Simulation summary

Q: What does TPSS give for a neutral Cr vacancy in Na2CrO4 (I-42m) (28-atom cell, from the pure elements) (remark: doubtful: it includes the strain energy of another functional's geometry)?
A: The E_form is 13.4 eV.